First-principles data

| crystal | space group | case | method | distance from zirconium to the furthest atom in its first coordination sphere [Å] | ⟨ε_⊥⟩ [%] |
|---|---|---|---|---|---|
| Hf2ZrTiS8 | P2/m | +4.5% uniaxial strain along [010] | PBE+D3(BJ) | 2.571 | -0.828 |
| Nb5Zr | No. 10 | uniaxial strain ε = -0.75% along [010] | DFT-PBE | 3.427 | 0.337 |